First-principles data

[r2SCAN+rVV10] organosilicate glass (SiCOH) with CH3/Si = 2/3 (Si27C18O45H54 model), reaction Si-O + H2S → Si-SH + H-O of one molecule with one Si-O bond, at one 1.64 Å bond picked for a low product, with the attacked Si bonded to 3 O and 1 C, and the leaving O to 2 Si at an angle of 134° to the bond (remark: the glass is a bond-switching model; includes a lasting rearrangement of the glass): zero-point correction to the energy of the molecule beside the bond before it reacts (relative to the free gas and the empty glass) = 0.04 eV, zero-point correction to the reaction energy (from the free gas and the empty glass) = 0.12 eV
[r2SCAN+rVV10] hydrogenated amorphous SiCN with 21 atomic percent hydrogen (simulated as Si46N32C26H28), reaction Si-H + H2O → Si-OH + H2 of one molecule with one Si-H bond, at one 1.49 Å bond picked for a low transition state, with the attacked Si bonded to 1 H, 1 N and 2 C, and the leaving H to 1 Si (remark: the glass is a bond-switching model; this glass's gap and easiest reactions may be those of defects): zero-point correction to the energy of the molecule beside the bond before it reacts (relative to the free gas and the empty glass) = 0.09 eV, zero-point correction to the reaction energy (from the free gas and the empty glass, with the by-product removed to the gas) = -0.15 eV
[r2SCAN+rVV10] a-Zn2SiO4, reaction Si-O + HF → Si-F + H-O of one molecule with one Si-O bond, at one 1.6 Å bond picked for a low transition state, with the attacked Si bonded to 4 O, and the leaving O to 1 Si and 1 Zn at an angle of 109° to the bond (remark: a learned potential made the glass; other bonds change too; the molecule is no longer intact at the start): zero-point correction to the energy of the molecule beside the bond before it reacts (relative to the free gas and the empty glass) = 0.08 eV
[r2SCAN+rVV10] hydrogenated amorphous SiCN with 39 atomic percent hydrogen (simulated as Si36N22C28H54), reaction Si-H + H2 → Si-H + H2 of one molecule with one Si-H bond, at one 1.5 Å bond picked as typical, with the attacked Si bonded to 1 H, 1 N and 2 C, and the leaving H to 1 Si (remark: the glass is a bond-switching model): zero-point correction to the energy of the molecule beside the bond before it reacts (relative to the free gas and the empty glass) = 0.02 eV
[r2SCAN+rVV10] a-MgSiO3, reaction Si-O + H2O → Si-OH + H-O of one molecule with one Si-O bond, at one 1.62 Å bond picked as typical, with the attacked Si bonded to 4 O, and the leaving O to 1 Si and 2 Mg at angles of 98° and 130° to the bond (remark: a learned potential made the glass; other bonds change too): zero-point correction to the energy of the molecule beside the bond before it reacts (relative to the free gas and the empty glass) = 0.13 eV
[r2SCAN+rVV10] a-HfO2, reaction Hf-O + H2O → Hf-OH + H-O of one molecule with one Hf-O bond, at one 1.92 Å bond picked for a low transition state and for a low product, with the attacked Hf bonded to 7 O, and the leaving O to 2 Hf at an angle of 113° to the bond (remark: a learned potential made the glass; other bonds change too): zero-point correction to the energy of the molecule beside the bond before it reacts (relative to the free gas and the empty glass) = 0.12 eV
[r2SCAN+rVV10] a-SiC:H with 42 at.% H (modeled as Si40C44H60), reaction Si-Si + H2 → Si-H + H-Si of one molecule with one Si-Si bond, at one 2.29 Å bond picked for a low transition state, with the attacked Si bonded to 2 C and 2 Si, and the leaving Si to 1 H, 2 C and 1 Si at angles of 94°, 107° and 116° to the bond (remark: the glass is a bond-switching model): zero-point correction to the energy of the molecule beside the bond before it reacts (relative to the free gas and the empty glass) = 0.10 eV
[r2SCAN+rVV10] Si28B24N54C8H10 model of amorphous SiBCN with 8 at.% hydrogen, reaction Si-C + H2O → Si-OH + H-C of one molecule with one Si-C bond, at one 1.93 Å bond picked for a low transition state, with the attacked Si bonded to 3 N and 1 C, and the leaving C to 2 B and 2 Si at angles of 95°, 112° and 129° to the bond (remark: the glass is a bond-switching model; this glass's gap and easiest reactions may be those of defects): zero-point correction to the energy of the molecule beside the bond before it reacts (relative to the free gas and the empty glass) = 0.12 eV, zero-point correction to the reaction energy (from the free gas and the empty glass) = 0.11 eV
[r2SCAN+rVV10] Si40O40N18C10H14 model of amorphous SiOCN with 11 at.% hydrogen, reaction Si-C + HF → Si-F + H-C of one molecule with one Si-C bond, at one 1.84 Å bond picked for a low transition state, with the attacked Si bonded to 2 O, 1 N and 1 C, and the leaving C to 4 Si at angles of 96°, 103° and 119° to the bond (remark: the glass is a bond-switching model): zero-point correction to the energy of the molecule beside the bond before it reacts (relative to the free gas and the empty glass) = 0.07 eV, zero-point correction to the reaction energy (from the free gas and the empty glass) = 0.13 eV
[r2SCAN+rVV10] OSG (SiCOH) with a Si-CH2-Si to Si-O-Si ratio of 1:3 (Si32C16O48H32 cell), reaction Si-C + HF → Si-F + H-C of one molecule with one Si-C bond, at one 1.85 Å bond picked for a low transition state, with the attacked Si bonded to 2 O and 2 C, and the leaving C to 2 H and 2 Si at angles of 107°, 108° and 120° to the bond (remark: the glass is a bond-switching model): zero-point correction to the energy of the molecule beside the bond before it reacts (relative to the free gas and the empty glass) = 0.08 eV, zero-point correction to the transition-state energy (relative to the free gas and the empty glass) = -0.01 eV, zero-point correction to the reaction energy (from the free gas and the empty glass) = 0.11 eV
[r2SCAN+rVV10] amorphous Si36F8O68 representing fluorosilicate glass (SiOF) with 7 at.% F, reaction Si-O + HF → Si-F + H-O of one molecule with one Si-O bond, at one 1.62 Å bond picked as typical, with the attacked Si bonded to 4 O, and the leaving O to 2 Si at an angle of 142° to the bond (remark: the glass is a bond-switching model): zero-point correction to the energy of the molecule beside the bond before it reacts (relative to the free gas and the empty glass) = 0.06 eV, zero-point correction to the transition-state energy (relative to the free gas and the empty glass) = -0.01 eV, zero-point correction to the reaction energy (from the free gas and the empty glass) = 0.10 eV
[r2SCAN+rVV10] H-free amorphous silicon oxycarbide with 9 at.% C (Si42C10O64 model), reaction Si-C + H2 → Si-H + H-C of one molecule with one Si-C bond, at one 2.05 Å bond picked for a low transition state, with the attacked Si bonded to 2 O and 2 C, and the leaving C to 4 Si at angles of 100°, 101° and 113° to the bond (remark: the glass is a bond-switching model): zero-point correction to the energy of the molecule beside the bond before it reacts (relative to the free gas and the empty glass) = 0.02 eV, zero-point correction to the reaction energy (from the free gas and the empty glass) = 0.30 eV
[r2SCAN+rVV10] hydrogenated amorphous silicon nitride (a-SiN:H, 20 at.% H, Si44N62H26 supercell), reaction Si-H + CH3OH → Si-OCH3 + H2 of one molecule with one Si-H bond, at one 1.47 Å bond picked as typical, with the attacked Si bonded to H at 1.47, N at 1.69, N at 1.70 and N at 1.71 Å, and the leaving H to 1 Si (remark: the glass is a bond-switching model): zero-point correction to the energy of the molecule beside the bond before it reacts (relative to the free gas and the empty glass) = 0.04 eV, zero-point correction to the transition-state energy (relative to the free gas and the empty glass) = -0.06 eV, zero-point correction to the reaction energy (from the free gas and the empty glass, with the by-product removed to the gas) = -0.16 eV
[r2SCAN+rVV10] a-Si2N2O, reaction Si-O + H2O → Si-OH + H-O of one molecule with one Si-O bond, at one 1.67 Å bond picked for a low product, with the attacked Si bonded to 2 O and 2 N, and the leaving O to 2 Si at an angle of 89° to the bond (remark: a learned potential made the glass): zero-point correction to the energy of the molecule beside the bond before it reacts (relative to the free gas and the empty glass) = 0.14 eV
[r2SCAN+rVV10] a-Hf2Si2O5N2, reaction Hf-N + H2O → Hf-OH + H-N of one molecule with one Hf-N bond, at one 2.17 Å bond picked as typical, with the attacked Hf bonded to 3 N and 5 O, and the leaving N to 1 Si and 3 Hf at angles of 90°, 109° and 125° to the bond (remark: a learned potential made the glass; other bonds change too): zero-point correction to the energy of the molecule beside the bond before it reacts (relative to the free gas and the empty glass) = 0.10 eV
[r2SCAN+rVV10] a-Si:H with 10 at.% H (H12Si108 model), reaction Si-H + HF → Si-F + H2 of one molecule with one Si-H bond, at one 1.49 Å bond picked for a low transition state, with the attacked Si bonded to H at 1.49, H at 1.49, Si at 2.30 and Si at 2.30 Å, and the leaving H to Si at 1.49 Å, the 2nd of 2 such (remark: a learned potential made the glass; some cells of the glass have a lower form): zero-point correction to the energy of the molecule beside the bond before it reacts (relative to the free gas and the empty glass) = 0.04 eV, zero-point correction to the reaction energy (from the free gas and the empty glass, with the by-product removed to the gas) = -0.13 eV
[r2SCAN+rVV10] organosilicate glass (SiCOH) with one methyl group to three Si (modelled as Si30C10O55H30), reaction Si-O + HF → Si-F + H-O of one molecule with one Si-O bond, at one 1.6 Å bond picked as typical, with the attacked Si bonded to 4 O, and the leaving O to 2 Si at an angle of 164° to the bond (remark: the glass is a bond-switching model): zero-point correction to the energy of the molecule beside the bond before it reacts (relative to the free gas and the empty glass) = 0.08 eV, zero-point correction to the reaction energy (from the free gas and the empty glass) = 0.11 eV
[r2SCAN+rVV10] a-SiO2, reaction Si-O + NH3 → Si-NH2 + H-O of one molecule with one Si-O bond, at one 1.65 Å bond picked for a low transition state and for a low product, with the attacked Si bonded to 4 O, and the leaving O to 2 Si at an angle of 157° to the bond (remark: a learned potential made the glass): zero-point correction to the energy of the molecule beside the bond before it reacts (relative to the free gas and the empty glass) = 0.17 eV, zero-point correction to the transition-state energy (relative to the free gas and the empty glass) = 0.10 eV, zero-point correction to the reaction energy (from the free gas and the empty glass) = 0.10 eV
[r2SCAN+rVV10] amorphous ZrO2, reaction Zr-O + NH3 → Zr-NH2 + H-O of one molecule with one Zr-O bond, at one 2.03 Å bond picked for a low transition state, with the attacked Zr bonded to 7 O, and the leaving O to 3 Zr at angles of 106° and 110° to the bond (remark: a learned potential made the glass; other bonds change too): zero-point correction to the energy of the molecule beside the bond before it reacts (relative to the free gas and the empty glass) = 0.15 eV
[r2SCAN+rVV10] a-BN (sp²), reaction B-N + NH3 → B-NH2 + H-N of one molecule with one B-N bond, at one 1.51 Å bond picked for a low transition state and for a low product, with the attacked B bonded to 3 N, and the leaving N to 3 B at angles of 105° and 135° to the bond (remark: the glass is a bond-switching model; the molecule is no longer intact at the start): zero-point correction to the energy of the molecule beside the bond before it reacts (relative to the free gas and the empty glass) = 0.18 eV